crystal & symmetry & functional & result \\
\hline
triclinic MgSnS$_{3}$ & P1 & r2SCAN & electron band mass 0.99 m₀ \\
monoclinic HfNbCN & P2/m & PBE & DOS within ~0.4 eV of E$_{F}$ 0.326 states/eV per atom \\